Q: What does r²SCAN give for a Ga atom (bonded to 4 O; 3.59 Å from the defect) at an O vacancy holding two H (charge +2; as one H on metal and a hydroxyl; the missing O was bonded to 2 Ga and 1 Zn; nearest metals Ga at 1.8 Å, Ga at 1.9 Å, Zn at 3.2 Å, Ga at 3.4 Å and Ga at 3.5 Å) in amorphous gallium zinc oxide with an atomic Ga:Zn ratio of 2:1 (remark: such values missed their lab check; a learned potential made the glass)?
A: The quadrupole coupling C_Q of ⁷¹Ga is 5.8 MHz and the field-gradient asymmetry η is 0.59.